DFT results

## interface of BaZr₀.₂₅Ti₀.₇₅O₃ with KNbO₃ grown on KNbO₃(001)
a dielectric-dependent hybrid+SOC results
E_v(BaZr₀.₂₅Ti₀.₇₅O₃) - E_v(KNbO₃): 0.009 eV
calculated energy gap of BaZr₀.₂₅Ti₀.₇₅O₃: 3.455 eV
calculated energy gap of KNbO₃: 2.889 eV

## IrZr on amorphous SiO2
r2SCAN results
remark: a learned potential made the glass
effective work function: 3.582 eV
Φ_m of the separated electrode: 3.293 eV

## ScAl₃ (111) on a WSe₂ (0001) substrate
r2SCAN+rVV10 with HSE06 band edges results
remark: this method failed a lab check: a barrier's change between two metals on one substrate
electron Schottky barrier: 0.61 eV
hole Schottky barrier: 0.81 eV

## cubic HfO₂ (111) (distorted by relaxation) grown on Pd (111)
r2SCAN+rVV10 results
remark: this method missed its lab check
out-of-plane optical permittivity ε_∞,⊥ of the film: 4.82

## RhSi on InP (110)
r2SCAN results
interface energy: 1.10 J/m²

## rhombohedral Al₂O₃ (011̄2) grown on GdAlO₃ (110)
r2SCAN+rVV10 results
work of separation: 2.31 J/m²
d_min (film–substrate): 1.78 Å
potential step due to the interface dipole: 0.76 eV

## largely disordered La/amorphous ZrO₂ interface, with 4.5 interfacial O atoms per nm²
r2SCAN results
remark: a learned potential made the glass; this method failed its lab check
effective work function: 3.582 eV

## Sc₂S₃ (001) grown on InGaAs₂ (100) [zincblende (110)]
r2SCAN+rVV10 results
work of separation: 0.47 J/m²
d_min (film–substrate): 2.75 Å
potential step due to the interface dipole: -0.22 eV

## Bi₂Te₂S/SnS₂ heterobilayer
r2SCAN+rVV10 results
interfacial binding energy (E_b): 13.05 meV/Å²
separation between the two sheets: 3.557 Å
interface dipole barrier: -0.073 eV

## YPb₃ on ZnO (0001)
r2SCAN results
interface energy: -2.14 J/m²

## HfW₂ (110) grown on TiTc (110)
r2SCAN+rVV10 results
work of separation: 5.10 J/m²
d_min (film–substrate): 2.57 Å
contact potential difference: -0.42 eV

## cubic CdS (110) grown on MoSe₂ (0001)
r2SCAN+rVV10 results
work of separation: 0.27 J/m²
d_min (film–substrate): 3.37 Å
potential step due to the interface dipole: 0.22 eV